r²SCAN predicts that NbW₃Mo₂ in Amm2 (+1.5% uniaxial deformation along [010]) has a near-Fermi-level density of states (DOS, window half-width ≈ 0.2 eV) of 0.410 states/eV per atom, a ΔE vs. the undeformed cell of 3.674 meV per atom and a uniaxial stress (tension positive) of 4.996 GPa.